Calculated properties

According to rMS-RPBEl, NbPd2 (I4/mmm) has a cell volume per atom of 16 Å^3/atom.
At the PET-OMAD-S (machine-learned potential) level, ScAl3B8 (P6/mmm, hexagonal) shows a cell volume per atom of 9 Å^3/atom.